r2SCAN predicts that SrGeTeO6 in P312 has a net moment of 0.00 μB per atom.
r2SCAN gives Mg₇Al₂₂O₄₀ in C2 a net moment of 0.00 μB per atom.
r2SCAN predicts that monocalcium phosphate in P1̄ has a net moment of 0.00 μB per atom.
r2SCAN predicts that HfCu in Cmcm has a net moment of 0.00 μB per atom.
HSE06+D3 predicts that NaLi₃B₄C₄ in P3̄m1 has a net moment of 0.00 μB per atom.
r2SCAN predicts that MgRuSi in Fdd2 has a net moment of 0.00 μB per atom.
PBEsol predicts that Cr₂MnC₂ in Cmcm (remark: the magnetic order is undecided) has a net moment of 0.11 μB per atom.
r2SCAN+rVV10 gives TaW₃Bi in P4/nmm a net moment of 0.00 μB per atom.
HSE06+D3 predicts that KMo₂O₄F₅ in Pnma has a net moment of 0.00 μB per atom.
r2SCAN+U gives cubic yttrium oxide a net moment of 0.00 μB per atom.
r2SCAN predicts that TiV₂C in Cmcm has a net moment of 0.00 μB per atom.
r2SCAN predicts that YScGa₃ in Cmcm has a net moment of 0.00 μB per atom.